Formula, Symmetry, System, Functional, Remark, Result
Zr2TiPd5, No. 139, -, r²SCAN, -, density of electronic states g(E) within roughly 0.4 eV on either side of the Fermi level 0.611 states/eV per atom
YScAl2N4, No. 12, "neutral nitrogen vacancy (V_N) (next to 3 Al, 2 Sc and 1 Y), calculated in a cell of 32 atoms", SOGGA, -, calculated occupied-unoccupied gap 0.000 eV
Y3Sc2InN6, No. 10, "carbon dopant on a nitrogen site (C_N) (next to 2 Sc and 4 Y), 1/12 substitution", TASK, doubtful, net spin magnetic moment per cell 0.918 Bohr magnetons; max. atomic spin moment m_s 0.304 Bohr magnetons
LaAgIn5, No. 123, "strontium dopant on a lanthanum site (Sr_La), 1/4 substitution", HSE, doubtful: it includes the strain energy of another functional's geometry, energy of substitution 1.0 eV
L1₂-ordered Pt3Ag, -, "rhodium dopant on a silver site (Rh_Ag), 1/8 substitution", r²SCAN, -, energy of substitution -0.2 eV
Cu2CdSiS4, Pmn21, "Co substituting for Si, 1 in 4", r²SCAN, -, net spin magnetic moment per cell 3 Bohr magnetons; max. atomic spin moment m_s 2.273 Bohr magnetons
MgBe2Se3 (010), No. 9, film thickness 11.5 Å, r²SCAN, -, electron affinity χ 2.7 eV
BaSrCaRuO6, No. 216, -, WC, not the ground state, density of electronic states g(E) within roughly 0.4 eV on either side of the Fermi level 0.390 states/eV per atom; electron spin polarization in an energy window around E_F 59.77 %; max. atomic spin moment m_s 0.908 Bohr magnetons
Ba2Ag2Zn4GaPb, No. 5, -, AM05, doubtful: it includes the strain energy of another functional's geometry, mixing energy relative to BaAgZn2Ga and BaAgZn2Pb in the Imm2 structure -15.75 meV per atom
KNaGe2As2, -, "(11-20) film, about 8 Å thick", HSE, -, calculated minimum direct band gap 1.205 eV
Y4GeBiTe2, No. 10, -, LDA, -, calculated E_gap 0.0 eV
VCdI4, -, "neutral cadmium vacancy (Vac_Cd) in a sheet, calculated in a cell of 36 atoms", HSE, doubtful, electron affinity χ 5.3 eV
Au3CuIn, P21/c, "(001) surface, 4.2 Å film", HSE, -, E_vac − E_F 4.7 eV
MgPd2As, No. 62, -, r²SCAN, -, ΔE_f -0.6 eV atom⁻¹
AgTeI (110), No. 12, film thickness 11.7 Å, r²SCAN, -, specific surface energy 0.3 J m⁻²
LiH3Si2O6, Fdd2, -, GGA-PBEsol, -, cell volume per atom 10 Å³/atom
ordered Cr2In0.5Al0.5C, No. 187, -, GGA-PBEsol, without LO-TO splitting, highest-frequency Γ mode without LO–TO splitting 686 cm⁻¹
Mn3Ge2, R-3m, -, r²SCAN, doubtful, G_H 69.50 GPa; VRH-averaged elastic modulus E 174.1 GPa; elastic constant C11 238.3 GPa; elastic constant C12 93.83 GPa; elastic constant C13 50.72 GPa; elastic constant C33 200.1 GPa
L12 Ni3Sn, No. 221, "silver dopant on a tin site (Ag_Sn), 1/8 substitution", PET-MAD-S 1.6 (machine-learned potential), -, energy of substitution 1.8 eV
Sn6Si3Ge, Cm, -, AM05, doubtful: it includes the strain energy of another functional's geometry, ΔE_f 0.1 eV atom⁻¹
Mg14NiSn, No. 38, "neutral magnesium vacancy (V_Mg) (site 4 of 7), relative to the pure elements, supercell of 32 atoms", r²SCAN, -, E_form 0.9 eV
Hf6PdRhCo2Cu2Al6, P-6, -, v2-sregTM, "doubtful: the average over energy may be far from the value at the Fermi level itself, and can even change the other way", density of electronic states g(E) within roughly 0.4 eV on either side of the Fermi level 0.401 states/eV per atom
MgAl2B6 (10-10), No. 191, film thickness 18.2 Å, MS-B86bl, doubtful: it includes the strain energy of another functional's geometry, specific surface energy 2.7 J m⁻²
ordered Hg0.25Zn0.75S0.75Se0.25 (11-20), No. 160, film thickness 9.8 Å, GGA-PBEsol, -, ionization potential 5.8 eV
Ni2CuAl, Pmmm, -, HSE12s, -, density of electronic states g(E) within roughly 0.2 eV on either side of the Fermi level 0.229 states/eV per atom; ⟨v_F⟩ 8.857 10⁵ m/s
ordered MoTe1.25S0.75, No. 8, -, r2SCAN+rVV10, -, ΔE_f -0.6 eV atom⁻¹
Au3Sn2Sb2, C2/m, -, HSE, doubtful: it includes the strain energy of another functional's geometry, ΔE_f -0.1 eV atom⁻¹
PtCoO2, No. 166, "niobium dopant on a cobalt site (Nb_Co), 1/7 substitution", r²SCAN, doubtful: two programs disagree under PBEsol, energy of substitution -1.4 eV
CuInGa3 (010), No. 11, film thickness 3.9 Å, r²SCAN, -, avg. NN distance r_NN 2.553 angstrom; geometric slab thickness excluding atomic radii 3.481 angstrom; min. internuclear distance 2.457 angstrom
FeCo3Ni3, No. 176, -, HSE, -, magnetization M 1.5 μ_B/atom
Mg3Ir2RhIn3 (10-10), No. 189, film thickness 19.9 Å, r2SCAN+SOC, -, E_vac − E_F 4.1 eV
NiAgAl2 (110), No. 123, film thickness 6.1 Å, r²SCAN, -, specific surface energy 1.3 J m⁻²